Calculated properties

r2SCAN gives Sc<sub>3</sub>Hf<sub>6</sub>Ir<sub>6</sub>PdPt<sub>2</sub>Bi<sub>3</sub>Sb<sub>6</sub> [P3m1, No. 156] a volume per atom of 21.4 Å3/atom.
DD-r2SCANH with spin-orbit coupling predicts that Tl<sub>4</sub>WO<sub>5</sub> [I4, No. 79] has an E<sub>g</sub>^dir − E<sub>g</sub> (DD-r2SCANH) of 0.25 eV.
Experiment gives PbS (Fm-3m) an electronic permittivity of 17.2 (298 K). r2SCAN, on the structure from HSE06 gives galena (lead sulphide) [Fm-3m, No. 225] a high-frequency dielectric constant calculated with r2SCAN of 14.07.
DD-r2SCANH with spin-orbit coupling gives CaBe<sub>3</sub>TeO<sub>7</sub> [P6<sub>3</sub>mc, No. 186] a calculated energy gap of 5.86 eV.